Calculated properties

Within harmonic transition-state theory on optB88-vdW//rev-vdW-DF2, the reaction NO* → N* + O* on Al-terminated Ni2Al3(10-11) (remark: the same calculation in rev-vdW-DF2 missed its lab check on barriers) is found to have a log10 of the forward rate constant in s⁻¹ (200 °C) of 13.0, a log10 of the forward rate constant in s⁻¹ (300 °C) of 13.1, a log10 of the forward rate constant in s⁻¹ (400 °C) of 13.1 and a log10 of the backward rate constant in s⁻¹ (300 °C, per site at unit coverages) of -18.1. Within ωB97X-D3(BJ), the reactant complex (RC) of the protolysis WOCl4(g) + PH3(g) → WO(PH2)Cl3(g) + HCl(g) (S = 0) is found to have a H-Cl distance (bond that the reaction forms) of 3.31 Å and a H-Cl Mayer bond order (bond that the reaction forms) of 0.00. Within HSE06, the Fe_Ga–Cd_Ga center in wurtzite GaN (space group P63mc, hexagonal) (energetically preferred configuration in each charge state) (remark: not checked against measurements) is found to have a relaxation volume (charge 0) of 8.2 Å³, a slope of the formation energy with tensile biaxial strain in the (001) plane (charge 0) of -129 meV/%, a slope of the formation energy with tensile strain under uniaxial stress along [100] (charge 0, minimum over orientations) of -64 meV/% and a slope of the formation energy with tensile strain under uniaxial stress along [100] (charge 0, maximum over orientations) of -6 meV/%. The Zn_Si–Te_Si center in diamond cubic Si (+1 charge state, S = 1/2, symmetry close to Cs) was studied in DD-PBE0 on HSE06 geometries (remark: probably depends on the cell's size), where its net spin on all the Si atoms equals 0.91 electrons, its net spin on all the Te atoms equals 0.00 electrons and its net spin on all the Zn atoms equals 0.09 electrons.